Simulation summary

HISS run on potassium thallium selenide KTlSe2 (space group I4/mcm) finished: computed largest Eg near the Fermi energy = 2.362 eV, computed highest occupied to lowest unoccupied eigenvalue gap = 2.362 eV
PET-MAD-S 1.6 (machine-learned potential) run on ordered CaSn0.5Ge0.5Se2 (space group P2/m), point defect V(Sn)×, 32-site supercell, all Δμ = 0 relative to the elemental phases finished: defect formation energy = 1.11 eV
r2SCAN meta-GGA run on Ba2Zn6Sn3 (space group P31m), La substituting for Ba, 1 in 6 finished: N(E) within ~0.4 eV of EF = 0.231 states/eV per atom
r2SCAN+SOC run on scandium cobalt indium germanide Sc3CoIn3Ge2 (space group P31m), point defect Pb(Ge), 1 in every 6 substituted (remark: doubtful: it includes the strain energy of another functional's geometry) finished: ΔE_sub = 1.10 eV
DFT-LDA run on cesium lithium aluminum chloride Cs2LiAlCl6 (space group Fm-3m), point defect Cd(Al), 1 in every 4 substituted (remark: doubtful: it includes the strain energy of another functional's geometry) finished: ΔE_sub = 3.98 eV
HSE06 hybrid DFT run on CaPtGeSi2 (space group I4mm) finished: N(E) within ~0.4 eV of EF = 0.235 states/eV per atom
r2SCAN meta-GGA run on 4Hb-TaSe2 (space group P63/mmc), Re substituting for Ta (site 2 of 2), 1 in 12 finished: N(E) within ~0.4 eV of EF = 0.451 states/eV per atom
MGGAC run on PuRu intermetallic (space group Pm-3m) (remark: doubtful) finished: net magnetization = 2.13 μ_B/atom
DFT (PBEsol) run on scandium palladium silicide ScPdSi, film, in (11-20) orientation,, thickness ≈ 11 Å, indices referred to the ordered cell finished: WF = 4.22 eV
optPBE-vdW run on strontium telluride SrTe (space group P6_3/mmc), (11-20) surface, 11.5-Å-thick slab (remark: doubtful: it includes the strain energy of another functional's geometry) finished: surface energy γ = 0.66 J m⁻²
DFT (PBEsol) run on PtPd8Sn2, (001) film, about 12 Å thick (on the ordered crystal's own axes) finished: WF = 4.90 eV
DFT (PBEsol) run on Fe5Ir intermetallic (space group Cmmm), (100) surface, 6.1-Å-thick slab finished: net magnetization = 2.27 μ_B/atom
r2SCAN meta-GGA run on CaMg2LaAg4 intermetallic (space group R-3m) finished: a = 5.087 Å, lattice constant c = 24.33 Å
PBEsol+SOC run on YbCr4Al8 intermetallic (space group I4/mmm) finished: N(E) within ~0.4 eV of EF = 0.781 states/eV per atom
DFT-LDA run on Mn2Ge, (10-10) film, about 14 Å thick finished: net magnetization = 1.25 μ_B/atom
HSE06 hybrid DFT run on TeO3 (space group R-3c), point defect W(Te), 1 in every 8 substituted (remark: doubtful: two programs disagree under PBEsol) finished: ΔE_sub = -4.85 eV
r2SCAN+rVV10 run on ζ-Cu10Sn3 (space group P6_3/m), point defect Mn(Cu) (site 1 of 4), 1 in every 20 substituted finished: N(E) within ~0.4 eV of EF = 0.235 states/eV per atom, spin polarization near EF = -10.02 %, total spin magnetic moment of the cell = 4.088 μB, largest on-site spin moment = 4.053 μB
rVV10 run on zirconium selenide ZrSe2 (space group P6_3/mmc), point defect I(Se) (site 2 of 2), 1 in every 24 substituted finished: N(E) within ~0.4 eV of EF = 0.381 states/eV per atom
rVV10 run on IrCo2Al3 intermetallic (space group P4/mmm) finished: N(E) within ~0.4 eV of EF = 0.366 states/eV per atom, spin polarization near EF = 15.12 %, largest on-site spin moment = 0.195 μB
PET-OMat-S (machine-learned potential) run on Y4Ru3Ni intermetallic (space group I4/mmm), (100) surface, 7.1-Å-thick slab finished: surface energy γ = 1.41 J m⁻²
DFT (PBEsol) run on hafnium tantalum silicide HfTaSi, film, in (100) orientation,, ~11 Å thick, indexed on the ordered crystal's axes, outermost Ta replaced by Mo finished: N(E) within ~0.2 eV of EF = 0.662 states/eV per atom
r2SCAN meta-GGA run on MgAu7Al2 intermetallic (space group Fmmm), point defect Zn(Au) (11-fold site), 1 in every 21 substituted finished: ΔE_sub = 0.33 eV
HSE06 hybrid DFT run on rubidium antimonide RbSb (space group P2_12_12_1), point defect Sn(Sb) (7-fold site), 1 in every 16 substituted finished: computed largest Eg near the Fermi energy = 0.595 eV, computed highest occupied to lowest unoccupied eigenvalue gap = 0.595 eV, total spin magnetic moment of the cell = 1 μB, largest on-site spin moment = 0.263 μB [measured: undoped RbSb (P212121): band gap = 0.88 eV]
GW (G0W0 from r2SCAN) run on calcium gallium oxide Ca2Ga2O5 (space group Ima2), point defect Co(Ga) (4-fold site), x_Co = 12.5% finished: computed largest Eg near the Fermi energy = 2.093 eV, computed highest occupied to lowest unoccupied eigenvalue gap = 2.093 eV